Calculated properties

Calculations on the (10-10) surface of WRu3 (P63/mmc) with r2SCAN+rVV10 yield an E_vac − EF of 4.86 eV.
Calculations on the (10-13) surface of SmNbB4 (P6/mmm) with r²SCAN yield an E_vac − EF of 3.04 eV.
With r2SCAN+rVV10, we obtain for the (010) surface of La3Sb2S (Fddd) an E_vac − EF of 3.16 eV.
Calculations on the (211) surface of ErCu2In (Fm-3m) with PBEsol yield an E_vac − EF of 3.80 eV.
With r²SCAN, we obtain for the (104) surface of V13Re2 (P-1) an E_vac − EF of 3.71 eV.
With r²SCAN, we obtain for the (201) surface of AlTi2O5 (C2/m) an E_vac − EF of 3.45 eV.
With PBEsol, we obtain for the (0001) surface of Re2N (P63/mmc) an E_vac − EF of 5.81 eV.
With r²SCAN, we obtain for the (10-1) surface of Hf5TaC6 (C2/m) an E_vac − EF of 3.72 eV.
Calculations on the (101) surface of Hf4GaSi (P4/mcc) with r²SCAN yield an E_vac − EF of 3.62 eV.
Calculations on the (130) surface of YNiIn2 (Cmcm) (non-spin-polarized) with r²SCAN yield an E_vac − EF of 3.79 eV.
Calculations on the (001) surface of Ca5GeSi2 (I4/mcm) with PBEsol yield an E_vac − EF of 3.86 eV.
With r²SCAN, we obtain for the (110) surface of Mg2PtSi2 (C2/m) an E_vac − EF of 3.49 eV.